Task: estimate the DFT (r2SCAN) result for (111) cleavage through a layer of substitutional Ta on Al sites in aluminum (#225) (3.63 Ta atoms/nm² (1 per 4 primitive in-plane cells), charge-neutral supercell, cleavage plane between atomic layers 2.30 Å apart, Ta in the crystal prior to cleavage) (remark: estimated from the stress that remains).
Answer: out-of-plane expansion at the sheet 0.10 Å